We ran DFT (r2SCAN) on Hf3Os2Ir [P-3m1] and found that its max. atomic moment is 0.34 μ_B, its magnetic polarization J is 0.07 T, its magnitude of the spin polarisation of the Fermi-level density of states is 63 % and its ferromagnetic stabilization energy relative to the lowest competing magnetic order is 6 meV per magnetic atom.
We ran DFT-PBE on FeZn [#123] and found that its formation enthalpy is 0.00 eV atom⁻¹.
When Mn2Pt [#62] is calculated with DFT (r2SCAN), the magnetic moment is 0.06 Bohr magnetons per atom.
When CsLi2YO3 [#186] is calculated with DFT (r2SCAN), the average volume per atom is 14.6 Å3/atom.
We ran hybrid DFT (HSE06) on barium lutetium tantalate [#225] and found that its formation enthalpy is -3.29 eV atom⁻¹.
When Ti2Cu [#139] is calculated with DFT (r2SCAN), the compression modulus is 134 GPa.
When chromium disulfide [#205] is calculated with DFT-PBE, the formation enthalpy is -0.51 eV atom⁻¹.
We ran PBE, unrelaxed on Co2O(PO4) [#15] and found that its average altermagnetic spin splitting (PBE) is 0.053 eV, its max. AM spin splitting (DFT-PBE) is 0.30 eV, its maximum spin polarization of the current over all directions (PBE) is 55 % and its max. site magmom (PBE) is 2.52 μ_B.